Calculated properties

According to r2SCAN+rVV10, Tl2TaRb5As4 (Pnma, No. 62) has a mean atomic volume of 34.0 A^3/atom.
At the DFT (r2SCAN) level, AgPtSr2 (P4/mmm, No. 123) shows a mean atomic volume of 26.9 A^3/atom.
At the DFT (r2SCAN) level, La4SiO2 (Cmcm, No. 63) shows a mean atomic volume of 22.7 A^3/atom.
At the DFT (r2SCAN) level, Mn2PdPt9 (P4/mmm) shows a mean atomic volume of 15.0 A^3/atom.